First-principles data

[DFT-PBEsol] CSiTiV (P-3m1, trigonal), ε_[0001] = -1.6%, uniaxial: near-Fermi-level density of states (DOS, window half-width ≈ 0.2 eV) = 0.418 states/eV per atom, strain-induced change in total energy = 2.534 meV per atom, longitudinal stress in uniaxial tension (+) or compression (−) = -4.579 GPa
[DFT-PBEsol] AuMnO2 (R-3m), on the lattice of AuCoO2: near-Fermi-level density of states (DOS, window half-width ≈ 0.2 eV) = 0.512 states/eV per atom, mean Fermi velocity ⟨vF⟩ = 2.329 10⁵ m/s, spin polarization around the Fermi energy = -74.44 %, largest local spin magnetic moment μ_spin = 2.030 μB
[r2SCAN+D3(BJ)-ATM] SbSc2Te (Pmmn, orthorhombic), keeping the Sc2SbSe lattice: near-Fermi-level density of states (DOS, window half-width ≈ 0.2 eV) = 0.415 states/eV per atom
[DFT-r2SCAN] Au5Ga3 (P4/mmm): near-Fermi-level density of states (DOS, window half-width ≈ 0.2 eV) = 0.298 states/eV per atom
[DFT-r2SCAN] Pb3Pt2Se3Te2 (R-3m, rhombohedral): near-Fermi-level density of states (DOS, window half-width ≈ 0.2 eV) = 0.416 states/eV per atom
[DFT-PBEsol] Fe5Pt2Rh (P3m1, trigonal): near-Fermi-level density of states (DOS, window half-width ≈ 0.2 eV) = 1.471 states/eV per atom, spin polarization around the Fermi energy = -40.13 %, largest local spin magnetic moment μ_spin = 2.786 μB
[optB88-vdW] RePd5 (Cmmm): near-Fermi-level density of states (DOS, window half-width ≈ 0.2 eV) = 0.943 states/eV per atom
[TM] Al2Mg6Sr (P4/mmm, tetragonal) (remark: doubtful): near-Fermi-level density of states (DOS, window half-width ≈ 0.2 eV) = 0.385 states/eV per atom
[DFT-PBEsol] HfRu3C (Pm-3m), -0.8% biaxial strain in the (110) plane: near-Fermi-level density of states (DOS, window half-width ≈ 0.2 eV) = 0.277 states/eV per atom, strain-induced change in total energy = 3.216 meV per atom, average in-plane normal stress (+ tensile, − compressive) = -4.788 GPa
[DFT-PBEsol] AlCu2Ti (P4/mmm, tetragonal): near-Fermi-level density of states (DOS, window half-width ≈ 0.2 eV) = 0.629 states/eV per atom, mean Fermi velocity ⟨vF⟩ = 4.622 10⁵ m/s, spin polarization around the Fermi energy = 2.95 %, largest local spin magnetic moment μ_spin = 0.496 μB
[DFT-PBEsol] Ru9Al (P-6m2), -1.5% biaxial strain in the (11-20) plane: near-Fermi-level density of states (DOS, window half-width ≈ 0.2 eV) = 0.750 states/eV per atom, strain-induced change in total energy = 12.62 meV per atom, average in-plane normal stress (+ tensile, − compressive) = -10.21 GPa
[DFT-r2SCAN] In2LuMgPd4 (R-3m, rhombohedral), ε_[0001] = -0.75%, uniaxial: near-Fermi-level density of states (DOS, window half-width ≈ 0.2 eV) = 0.347 states/eV per atom, strain-induced change in total energy = 0.441 meV per atom, longitudinal stress in uniaxial tension (+) or compression (−) = -1.242 GPa
[rev-vdW-DF2] ZrTe3 (Cmcm), at 4.5 GPa: near-Fermi-level density of states (DOS, window half-width ≈ 0.2 eV) = 0.307 states/eV per atom
[HSE06+D3(BJ)] Hf2NbS3Te3 (P3m1, trigonal), biaxially strained by -3% in the (0001) plane: near-Fermi-level density of states (DOS, window half-width ≈ 0.2 eV) = 0.346 states/eV per atom
[mBEEF] MnRu3Sc2 (P-3m1, trigonal): near-Fermi-level density of states (DOS, window half-width ≈ 0.2 eV) = 0.841 states/eV per atom, spin polarization around the Fermi energy = 36.27 %, largest local spin magnetic moment μ_spin = 3.583 μB
[DFT-r2SCAN] CoO6PbRu (P312, trigonal), ε_[0001] = -1.5%, uniaxial: near-Fermi-level density of states (DOS, window half-width ≈ 0.2 eV) = 0.309 states/eV per atom, spin polarization around the Fermi energy = 73.41 %, largest local spin magnetic moment μ_spin = 1.156 μB
[mBEEF] CoPd3 (P6_3/mmc, hexagonal): near-Fermi-level density of states (DOS, window half-width ≈ 0.2 eV) = 1.060 states/eV per atom, spin polarization around the Fermi energy = -74.72 %, largest local spin magnetic moment μ_spin = 2.271 μB [measured: CoPd3 (phase not stated): ordered moment 2 μB (for Co, neutron diffraction)]
[DFT-r2SCAN] Mo3Ru2 (R-3m, rhombohedral): near-Fermi-level density of states (DOS, window half-width ≈ 0.2 eV) = 0.778 states/eV per atom
[WC] Al3MnNi2Y3 (P-62m, hexagonal), biaxially strained by -2.25% in the (0001) plane: near-Fermi-level density of states (DOS, window half-width ≈ 0.2 eV) = 0.740 states/eV per atom, spin polarization around the Fermi energy = 5.30 %, largest local spin magnetic moment μ_spin = 2.418 μB
[DFT-HSE06] HfSe6Sr2Ti (P4mm, tetragonal), pressure: 0.5 GPa: near-Fermi-level density of states (DOS, window half-width ≈ 0.2 eV) = 0.079 states/eV per atom
[r2SCAN+D3(BJ)] Pt2S2Se4Zr (P3m1, trigonal): near-Fermi-level density of states (DOS, window half-width ≈ 0.2 eV) = 0.109 states/eV per atom
[optB88-vdW] NbS (P-6m2, hexagonal), biaxially strained by +2.25% in the (0001) plane: near-Fermi-level density of states (DOS, window half-width ≈ 0.2 eV) = 0.695 states/eV per atom, mean Fermi velocity ⟨vF⟩ = 5.074 10⁵ m/s, strain-induced change in total energy = 14.64 meV per atom, average in-plane normal stress (+ tensile, − compressive) = 6.113 GPa
[HSE12s] Ga4LiZn5 (R-3m, rhombohedral): near-Fermi-level density of states (DOS, window half-width ≈ 0.2 eV) = 0.249 states/eV per atom
[OFR2] Fe5Ga4Mn (P4/mmm, tetragonal), shear strain of +1.12% between the [100] and [001] directions: near-Fermi-level density of states (DOS, window half-width ≈ 0.2 eV) = 1.077 states/eV per atom, spin polarization around the Fermi energy = -33.17 %, largest local spin magnetic moment μ_spin = 2.354 μB